Calculated properties

## YIr2Si (space group P63/mmc), (10-13) surface
r²SCAN+rVV10 results
γ$_{surf}$: 2.17 J/m^2

## ordered Cd$_{0.75}$Zn$_{0.25}$S (space group #215), (310) surface plane
r²SCAN+rVV10 results
remark: perhaps lowered by a distortion
γ$_{surf}$: 0.78 J/m^2